Computed values

Within r²SCAN with independent particles and r²SCAN0's gap, at 589 nm, Sr(IO₃)₂·H₂O (#14) (gap: own, wavelength: 589, thickness: 500) is found to have a real part of the refractive index at 589 nm (provided the direct gap exceeds the photon energy) of 1.777 and a Δn at 589 nm (for hν < direct Eg) of 0.070.
Within r²SCAN with independent particles and HSE06's gap, at 589 nm, Ba3 Ge6 N4 O9 (#143) (gap: HSE06, wavelength: 589, thickness: 500) is found to have a real part of the refractive index at 589 nm (provided the direct gap exceeds the photon energy) of 1.86 and a Δn at 589 nm (for hν < direct Eg) of 0.011.
Within r²SCAN with independent particles and HSE06's gap, at 589 nm, ilmenite-type zinc metatitanate (gap: HSE06, wavelength: 589, thickness: 500) is found to have a real part of the refractive index at 589 nm (provided the direct gap exceeds the photon energy) of 2.25 and a Δn at 589 nm (for hν < direct Eg) of 0.155.
Within r²SCAN with independent particles and HSE06's gap, at 589 nm, monoclinic aluminium niobate (gap: HSE06, wavelength: 589, thickness: 500) is found to have a real part of the refractive index at 589 nm (provided the direct gap exceeds the photon energy) of 2.009 and a Δn at 589 nm (for hν < direct Eg) of 0.080.